First-principles data

a vacuum-separated ZrO$_2$ (001) slab containing 6 cation layers and constructed from the monoclinic structure (space group P21/c) (2x1 cell, bare film, Zn-doped at 1 Zr sites with 1 O vacancy, cell area 54 Å², dopants in the 2nd cation layer) was studied in PBEsol on r²SCAN+rVV10 geometries (remark: not checked against measurements), where its energy of solution with wurtzite ZnO as reactant and monoclinic ZrO$_2$ as product equals 0.976 eV per Zn and its doping-induced change in the vacuum level difference (dopant-side surface minus opposite surface) equals -0.10 eV.

rupture of the Ga–N bond of Ga(OH)$_2$(H$_2$O)-NHGa(OH)$_2$(H$_2$O) (a molecular model of GaN) on attack by acetic acid in water (3 additional explicit water molecules, 1 M etchant, pathway in which the metal first binds the incoming group) was studied in PBE0-D3(BJ)/SMD//B3LYP-D4 (remark: this method missed its lab check; the metal has fewer neighbors than in many solids, so may react far more easily than its film; the metal may hold too few waters; ωB97M-V's barriers on metals are below measured ones; forms with a further bridge, which can be much lower, were left out), where its free energy of activation ΔG$_{act}$ (25 °C, max. rise from reactants or any prior minimum) equals 52.5 kJ/mol and its log₁₀(k$_{TST}$/s⁻¹) per bond (25 °C, [etchant] = 1 M) equals 3.6.

Within DFT-HSE06, Al on Ge's site next to interstitial H in alpha-quartz GeO2 in P3121 (charge +1, spin 1/2, about C1 symmetry, nucleus: Ge with 4 O at 1.73 to 1.75 Å, 4.02 Å from the atom with the most spin) (remark: HSE06, which gave the structure, may spread the hole too far) is found to have a nuclear quadrupole coupling constant C$_Q$ of ⁷³Ge of 11.1 MHz, a quadrupole asymmetry parameter of 0.49, a N↑ − N↓ in the atom's Voronoi cell of -0.001 electrons, a spin-up minus spin-down s occupation in the atom's PAW sphere of -0.001 electrons, a l = 1 component of the spin population in the atom's PAW sphere of -0.001 electrons and an integrated d spin density inside the atomic PAW sphere of 0.001 electrons.

Within DFT-HSE06, O interstitial near the amorphous ZrO$_2$/amorphous Al$_2$O$_3$ interface (site in a-ZrO$_2$ at 5.3 Å from interface no. 1, coordinated by 3 Zr in the +2 state and by 3 Zr in the -2 state) (remark: one site in one model; the defect moves or rebonds away from this site; not converged with the cell's size; its depth differs with its charge; this method missed its lab check) is found to have an effective correlation energy U_eff at charge state +1 of -0.47 eV.

Within LAK on r²SCAN geometries, GaP (F-43m) with In on 3.12% of the Ga sites (7.7×10²⁰ cm⁻³) (periodic array of neutral dopants, at the undoped r2SCAN lattice, no spin-orbit coupling) (remark: the same calculation in HSE06 missed its lab check) is found to have a calculated doping-induced band gap change between the host-like band edges of 0.006 eV.

the bond-breaking step SiBr$_2$CH$_3$* → CH$_3$* + SiBr$_2$* on the Mo/Si-terminated (110) slab of tetragonal MoSi$_2$ was studied in r²SCAN+rVV10//rev-vdW-DF2 (remark: the same calculation in rev-vdW-DF2 missed its lab check), where its energy barrier for the surface reaction from the adsorbed initial state equals 1.56 eV.

Si–H bond cleavage in SiH$_2$(OH)-H by OH⁻ in aqueous solution (3 additional explicit H₂O, etchant at 1 mol L⁻¹, alternative pathway (associative) rather than the lowest found) was studied in LC-ωPBE-D3(BJ)/SMD//B3LYP-D4 (remark: this method missed its lab check), where its free energy of activation ΔG$_{act}$ (25 °C, max. rise from reactants or any prior minimum) equals 66.4 kJ/mol.

Within DFT-HSE06, a Re atom occupying a Ga lattice site ($\mathrm{Re_{Ga}}$) in InGaZnO$_4$ in P2/m (Ga and Zn ordered in rows, charge +1, spin 3/2, about C1 symmetry, nucleus: O with 1 Ga at 1.87 Å, 1 Re at 1.99 Å and 1 Zn at 2.08 Å, 1.99 Å from the atom with the most spin) is found to have an isotropic hyperfine interaction with the oxygen-17 nucleus of -22.2 MHz, an electron–nuclear dipolar coupling constant T for ¹⁷O (A∥ = A$_{iso}$ + 2T) of 4.10 MHz, a ¹⁷O quadrupole coupling constant of 5.20 MHz, a quadrupole asymmetry parameter of 0.49, a N↑ − N↓ in the atom's Voronoi cell of 0.145 electrons and a spin-up minus spin-down s occupation in the atom's PAW sphere of 0.007 electrons.

An O atom (in C5H7O2; bonded to C, and to Al of the surface; one of 2 alike) of the adsorbed product of the step Cu(acac)2 → Cu(acac)* + acac* on bare Al(111) (coverage 0.91 per nm²) was studied in r²SCAN ΔSCF on r²SCAN+rVV10 geometries (remark: not checked against measurements; the product may have lower forms), where its shift in O 1s core ionisation energy (binding energy plus adsorbate-free surface work function) relative to oxygen attached to 2 H in H$_2$O gas equals -4.04 eV, its initial-state O 1s binding energy shift (vs. O bound to 2 H in gaseous H$_2$O, work function of the adsorbate-free surface added) equals 0.94 eV and its final-state (FS) term of the O 1s CLS (ref. O bound to 2 H in H$_2$O gas, adsorbate-free surface WF added) equals -4.98 eV.

MgCp2 adsorbed on bare GaAs(110) (non-dissociative adsorption, θ = 0.74 nm⁻²) was studied in HSE06-D3//r²SCAN+rVV10 (remark: the same calculation in r2SCAN+rVV10 missed its lab check; partly dissociated, with a bond stretched by over 18%), where its electronic adsorption energy ΔE$_{ads}$, exothermic negative equals -1.30 eV.

The F-Ge pair ($\mathrm{F_{O}}$–$\mathrm{Ge_{La}}$) in hexagonal La$_2$O$_3$ in P$\bar{3}$m1 (charge +1, spin 1/2, on the O site with 6 La at a mean 2.73 Å, about Cs symmetry, nucleus: Ge with 4 O at 1.88 to 1.93 Å, part of the defect and with the most spin) was studied in r²SCAN on HSE06 geometries (remark: this charge is never the stable one; the isotropic part lacks core polarization), where its isotropic ⁷³Ge hyperfine constant equals -672 MHz and its ⁷³Ge axial hyperfine parameter b (defined by A∥ = a + 2b) equals -12.1 MHz.

Within DFT-PBEsol, Mn_Co at the Σ9 (221)[1$\bar{1}$0] STGB in fluorite-structured CoSi$_2$ (solute coverage of one atom per 1.27 nm²) (remark: not checked against measurements; a lower, rearranged form isn't counted; the fracture surfaces are metastable) is found to have an effect of solute on work of separation, per solute atom, Rice-Wang (positive = cohesion-enhancing, negative = embrittling), without solute rearrangement to other surface sites of 0.56 eV.